First-principles data

Compound  Case  Functional  Remark  lg(r/s⁻¹) per free surface site, gas → TS, 1 Torr, 400 °C  lg(r/s⁻¹) per free surface site, gas → TS, 1 Torr, 600 °C  lg(r/s⁻¹) per free surface site, gas → TS, 1 Torr, 800 °C  lg(r/s⁻¹) per free surface site, gas → TS, 1 Torr, 1000 °C  log₁₀ of the first-order rate constant for reaction from the adsorbed state, in s⁻¹, at 400 °C  log₁₀ of the first-order rate constant for reaction from the adsorbed state, in s⁻¹, at 600 °C
H-terminated Si(110)  reaction Si2H6(g) + H* → SiH3* + SiH4(g) (exchange with a surface group; the molecule's Si atom gives one of its own H atoms to the leaving group, and takes the surface's) at a surface Si atom, 1.25 nm² slab cell  transition-state theory on ωB97M-V//r2SCAN+rVV10  not checked against measurements  -9.0  -6.2  -4.4  -3.1  -1.2  1.9